{"compound": "TiTa", "space_group": "Cmmm", "system": "(100)-oriented surface, 6.9 Å slab", "method": "DFT (PBEsol)", "WF [eV]": 4.8}
{"compound": "Y3Co2Zn", "space_group": "P4/mmm", "method": "PBEsol+SOC", "DOS near E_F (about ±0.2 eV) [states/eV per atom]": 0.627, "maximum local spin moment [μ_B]": 0.561, "maximum magnitude of the site-projected orbital moment [μ_B]": 0.033}
{"compound": "AuCu2Sn3", "space_group": "R-3", "system": "(11-20) surface, 7.3 Å film", "method": "HSEsol", "remark": "doubtful: it includes the strain energy of another functional's geometry", "surface energy σ [J/m2]": 0.9}
{"compound": "VW2Si6", "space_group": "Immm", "method": "PET-OMat-S (machine-learned potential)", "volume [Å³ per atom]": 13}